- triclinic Cl<sub>8</sub>Cs<sub>2</sub>KPb<sub>2</sub> (P-1): PET-MAD-S 1.6 (machine-learned potential) formation energy -1.67 eV per atom